DFT results

| formula | space group | method | lowest optical phonon at the zone centre (negative if imaginary) [cm⁻¹] |
|---|---|---|---|
| Au2Ag3 | Immm | EAM (force field) | 47.63 |